Computed values

PBEsol run on rhombohedral Ca2OS [R-3m, #166] (remark: without LO-TO splitting) finished: highest optical phonon frequency at Γ = 352 1/cm